Computed values

With PBEsol, we obtain for ScMn2AlC [P4/mmm] (no spin) a calculated bandgap of 0.0 eV.